perovskite BaTiO3 with 1 Sc for Ti and 1 interstitial H in 8 formula units (lowest arrangement found, stress-free, space group P1, pseudocubic axes a ≤ b ≤ c) was studied in GGA-PBEsol (remark: not checked against measurements; the cell is polar, so this may be a frozen ferroelectric's response; includes local shifts around the defects), where its ionic polarization from formal charges equals 16.9 μC/cm².
Within HSE, interstitial Fe in monoclinic HfO2 (P21/c) (in its lowest form at each charge) (remark: the supercell may bias an open shell's anisotropy; not checked against measurements) is found to have a lowest principal value of the elastic dipole (positive if it expands the crystal) (charge +2, Fermi level at the valence band top) of 1.1 eV, a middle principal value of the elastic dipole (positive if it expands the crystal) (charge +2, Fermi level at the valence band top) of 11.4 eV and a highest principal value of the elastic dipole (positive if it expands the crystal) (charge +2, Fermi level at the valence band top) of 17.7 eV.
Within HSE, a near-interface V_Ga at HfO2/GaN(0001) (3.5 Å into GaN from interface 1, Ga-polarity (0001) face of GaN touching HfO2, 4 bonds to N) (remark: one site in one model; this method missed its lab check) is found to have a transition level above valence band of GaN (-2/-3) of 2.00 eV, a transition level below conduction band of GaN (-2/-3) of 1.21 eV, a transition level above valence band of amorphous HfO2 (-2/-3) of 3.09 eV and a transition level below conduction band of amorphous HfO2 (-2/-3) of 2.47 eV.
Within r²SCAN, the (Al_B + C_B) complex in h-BN (expt. lattice, Q = -1) is found to have a Bader charge of B (mean over 2 atoms 3.6 Å from the defect's centre) of 2.21 e, a Bader charge of N (one atom 3.7 Å from the defect's centre) of -2.21 e, a Bader charge of B (one atom 4.2 Å from the defect's centre) of 2.22 e and a Bader charge of B (one atom 4.4 Å from the defect's centre) of 2.21 e.
Within r2SCAN with half a core hole, a hydroxyl's O at interstitial H (charge +1) in amorphous In-Ga-Zn oxide (In:Ga:Zn = 2:1:2) (remark: such values missed their lab check; a learned potential made the glass; some sites aren't minima in HSE06; some sites include a lasting rearrangement of the glass) is found to have an onset of the O K-edge absorption (where the cross-section reaches 0.25 Mb, with 1 eV broadening, calibrated to ZnO's measured peak, mean over the 6 sites where it's bonded to 2 In and 1 Zn) of 533.30 eV, an onset of the O K-edge absorption (where the cross-section reaches 0.25 Mb, with 1 eV broadening, calibrated to ZnO's measured peak, mean over the 4 sites where it's bonded to 1 In and 1 Zn) of 533.38 eV, an onset of the O K-edge absorption (where the cross-section reaches 0.25 Mb, with 1 eV broadening, calibrated to ZnO's measured peak, mean over the 4 sites where it's bonded to 1 In and 2 Zn) of 533.76 eV, a centroid of the O K-edge absorption (over 528 to 548 eV, with 1 eV broadening, calibrated to ZnO's measured peak, mean over 28 sites) of 540.07 eV, a centroid of the O K-edge absorption (over 528 to 548 eV, with 1 eV broadening, calibrated to ZnO's measured peak, lowest of 28 sites) of 539.46 eV and a centroid of the O K-edge absorption (over 528 to 548 eV, with 1 eV broadening, calibrated to ZnO's measured peak, highest of 28 sites) of 540.54 eV.
Within LAK on r2SCAN geometries, an In atom (bonded to 5 O; 2.58 Å from the defect) at an O vacancy (charge +2; the missing O was bonded to 2 In and 2 Zn; nearest metals Zn at 2.3 Å, Zn at 2.4 Å, In at 2.5 Å, In at 2.6 Å and Zn at 2.9 Å) in a-In-Zn-O (cation ratio In:Zn = 1:3) (remark: such values missed their lab check, which had only other elements; a learned potential made the glass) is found to have a quadrupole coupling C_Q of ¹¹⁵In of -273 MHz.
Within RPBE//r2SCAN+rVV10, the reaction Sn(OCH3)2* + 2 F* → Sn vacancy + SnF2(OCH3)2(g) at a top Sn atom (originally bonded to 5 O and 1 F) on fluorinated (110) surface of rutile SnO2 bearing 9.3 F atoms per nm² (1.29 nm² supercell) (remark: not checked against measurements; a state may be metastable; its electronic state is in doubt; sensitive to the slab's thickness) is found to have a desorption energy of the etch product of 0.58 eV.
Na-Y co-doped wurtzite ZnO with 8.33% Na and 8.33% Y on the cation sites (zero external stress, single Zn40Na4Y4O48 SQS cell, lowest-lying free (unconstrained) switching path found, 48-f.u. cell) was studied in HSE06 on r2SCAN+rVV10 geometries (remark: not checked against measurements), where its switching barrier equals 43.3 meV per formula unit.
One impact of a neutral 5 eV F atom on Cl-passivated 2×1 Si(100) surface with each dimer atom capped by a single Cl (along the normal, straight-in line passing 1.91 Å from Si (z = −1.2 Å) and 0.14 Å from Si (z = −2.5 Å), z from the top, slab at 0 K) was studied in r2SCAN molecular dynamics (remark: the total energy wasn't well conserved; one trajectory, not a mean), where its greatest recoil energy of any of the slab's Si atoms equals 4.60 eV and its greatest recoil energy of any of the slab's Cl atoms equals 0.10 eV.
Within GGA-PBEsol, Ta-for-Si substitution at the (112)[1-10] symmetric tilt grain boundary in WSi2 with the C11b structure (solute concentration at the boundary of 1 atom/0.82 nm²) (remark: not checked against measurements; the solute relaxes over 1 Å off that site) is found to have a segregation energy from a substitutional site in bulk WSi2 (negative if bound) (most stable site) of -2.44 eV.
Within rev-vdW-DF2, Al(CH3)_ads + H_ads → Al_ads + CH4_ads on aluminum-terminated Ni2Al3(10-11) (remark: this method puts whole depositions too far uphill) is found to have a reaction energy (each species adsorbed separately) of 0.25 eV.
A C atom (in C3H9Si; bonded to 3 H and Si; one of 3 alike) of the adsorbed product of the step SiHMe3 → SiMe3* + H* on clean Co(0001) surface (at a coverage of 1.19/nm²) was studied in PBEsol ΔSCF on r2SCAN+rVV10 geometries (remark: not checked against measurements; the product may have lower forms), where its core-level C 1s binding-energy shift (relative to C bonded to 3 H and Si in gaseous SiHMe3, after adding the adsorbate-free surface's work function) equals -1.47 eV.